{"formula": "substitutional N at the O site in a-InGaZnO with In:Ga:Zn = 3:1:1", "case": "site: O, original neighbors: Zn 1.96 Å, Zn 2.06 Å, In 2.08 Å, Zn 2.14 Å", "xc": "r2SCAN", "remark": "a learned potential made the glass; not checked against measurements, and a related check on crystals missed; one site in one model; in a larger cell the conduction band may take its electrons", "reaction energy of filling the O vacancy (negative if favourable) (from ½N2, charge 0 when empty and -1 when filled, Fermi level at the conduction band minimum) [eV]": 1.35, "reaction energy of filling the O vacancy (negative if favourable) (from ½N2, charge +2 when empty and -1 when filled, Fermi level at the conduction band minimum) [eV]": 1.69}
{"formula": "α-PbO2 phase of TiO2 with 1 Nd substituting for Ti and 1 F for O per 8-formula-unit cell", "case": "energetically preferred among sampled configurations, mechanically free", "xc": "HSE06 on r²SCAN+rVV10 geometries", "remark": "the same calculation in r2SCAN+rVV10 missed its lab check; the rutile cell is partly reconstructed; the α-PbO2-type cell is partly reconstructed; these methods wrongly put other TiO2 phases below rutile; the α-PbO2-type cell's phonons weren't tested", "energy relative to the rutile phase [meV per formula unit]": 33.6}
{"formula": "a-InGaZnO4 (low density, 5.53 g/cc)", "case": "O atom (bonded to 2 In, 1 Ga and 1 Zn at 1.86 to 2.40 Å), quenched structure 4, no defects", "xc": "HSE06 on r²SCAN geometries", "remark": "such values missed their lab check; a learned potential made the glass; the sign means little, as η is near 1", "quadrupole coupling C_Q of ¹⁷O [MHz]": 1.92}
{"formula": "AlH3 adsorbed on Al-terminated γ-TiAl(110)", "xc": "RPBE//rev-vdW-DF2", "remark": "the same calculation in rev-vdW-DF2 missed its lab check", "adsorption energy (negative if bound) [eV]": -1.58, "formation energy (against Al(s) and H2(g)) [eV]": -0.28}